Computed values

r²SCAN gives an O atom (bonded to 2 In and 2 Zn; 3.25 Å from the defect) at interstitial H (charge -1; as H on metal; nearest metals Ga at 1.6 Å, Ga at 2.0 Å, In at 2.6 Å, Zn at 3.5 Å and Zn at 3.5 Å) in non-crystalline InGaZnO4 formed by cooling at 270 kelvin per picosecond (remark: such values missed their lab check; a learned potential made the glass; usually not the lowest form at this charge; the sign means little, as η is near 1) a C_Q(¹⁷O) of -3.31 MHz and a quadrupole asymmetry parameter η of 0.93.
HSE06 on r²SCAN geometries predicts that an O atom (bonded to 2 In and 2 Zn at 2.01 to 2.12 Å) in In-Ga-Zn oxide (amorphous, 5:1:6 metal atomic ratio) (undefected host, quenched structure no. 4) (remark: such values missed their lab check; a learned potential made the glass; the sign means little, as η is near 1) has a C_Q(¹⁷O) of 1.34 MHz.
HSE06 on r²SCAN geometries gives an O atom (bonded to 2 In and 1 Ga; 2.80 Å from the defect) at interstitial H (charge -1; as H on metal; nearest metals In at 1.9 Å, In at 1.9 Å, In at 2.8 Å, In at 3.0 Å and In at 3.3 Å) in amorphous In-Ga mixed oxide with a molar In-to-Ga ratio of 2:1 (remark: such values missed their lab check; a learned potential made the glass; usually not the lowest form at this charge; includes a lasting rearrangement of the glass) a C_Q(¹⁷O) of 3.71 MHz.
LAK on r²SCAN geometries predicts that an O atom (bonded to 2 In and 1 Ga; 3.61 Å from the defect) at interstitial H (charge -1; as a hydroxyl; nearest metals In at 2.6 Å, In at 2.8 Å, In at 2.8 Å, In at 2.9 Å and Ga at 3.0 Å) in amorphous In-Ga oxide (In:Ga = 3:1) (remark: such values missed their lab check; a learned potential made the glass; the structure isn't a minimum in HSE06; it may ionize in a larger cell; metals trap two of the electrons, and in HSE06 such forms are almost never as stable as charge +1; includes a lasting rearrangement of the glass) has a C_Q(¹⁷O) of 5.11 MHz.
r²SCAN predicts that an O atom (bonded to 3 Ga; 2.70 Å from the defect) at an O vacancy (charge 0; the missing O was bonded to 3 Ga; nearest metals Ga at 1.3 Å, Ga at 1.8 Å, Ga at 1.9 Å, Ga at 3.2 Å and Ga at 3.4 Å) in a-Ga2O3 (remark: such values missed their lab check; a learned potential made the glass; includes a lasting rearrangement of the glass) has a C_Q(¹⁷O) of 5.11 MHz and a quadrupole asymmetry parameter η of 0.69.
HSE06 on r²SCAN geometries gives an O atom (bonded to 1 In and 2 Zn; 3.57 Å from the defect) at interstitial H (charge -1; as H on metal; nearest metals Ga at 1.6 Å, Zn at 2.6 Å, Zn at 2.9 Å, Zn at 3.0 Å and Zn at 3.0 Å) in In-Ga-Zn oxide (amorphous, 1:1:4 metal atomic ratio) (remark: such values missed their lab check; a learned potential made the glass; usually not the lowest form at this charge) a C_Q(¹⁷O) of -3.47 MHz.
HSE06 on r²SCAN geometries predicts that an O atom (bonded to 2 Ga and 1 Zn; to 3 Ga without the defect; 3.90 Å from the defect) at an O vacancy holding one H (charge -1; as H on metal; the missing O was bonded to 3 Ga; nearest metals Ga at 1.4 Å, Zn at 2.0 Å, Ga at 2.3 Å, Zn at 3.0 Å and Ga at 3.2 Å) in In-Ga-Zn oxide (amorphous, 1:2:1 metal atomic ratio) (remark: such values missed their lab check; a learned potential made the glass; metals trap two of the electrons, and in HSE06 such forms are almost never as stable as charge +1) has a C_Q(¹⁷O) of 4.58 MHz.
HSE06 on r²SCAN geometries predicts that an O atom (bonded to 1 Ga and 2 Zn; 3.68 Å from the defect) at interstitial H (charge -1; as a hydroxyl; nearest metals Zn at 2.4 Å, Zn at 2.4 Å, Zn at 2.6 Å, Ga at 2.7 Å and Ga at 2.8 Å) in In-Ga-Zn oxide (amorphous, 1:3:6 metal atomic ratio) (remark: such values missed their lab check; a learned potential made the glass; metals trap two of the electrons, and in HSE06 such forms are almost never as stable as charge +1; includes a lasting rearrangement of the glass) has a C_Q(¹⁷O) of 5.81 MHz.